DFT results

Formula	System	Method	Remark	Result
fully passivated Si(100)-2×1 with one OH on each dimer atom along one side of the row and one H on each along the other	band of the Si-O stretch of OH bonded to Si (2 modes per cell) at the reacting site before the step O-H* + Hf(NEtMe)4 → O-Hf(NEtMe)3* + HNEtMe, cell area 1.2 nm²	DFT (PBEsol)	-	intensity-weighted average harmonic wavenumber 797 cm^-1
SiO₂(101) (α-cristobalite, 4.9 single silanols/nm²)	band of the Si-O stretch of OH bonded to In and Si (mixed with the motion of the slab's own bonds; one mode per cell) at the reacting site after the step O-H* + InMe3 → O-InMe2* + CH4, cell area 1.6 nm²	r2SCAN+rVV10	such values missed their lab check in r2SCAN+rVV10; the product may have lower forms	harmonic wavenumber 862 cm^-1; ω_harm (D in place of H) 862 cm^-1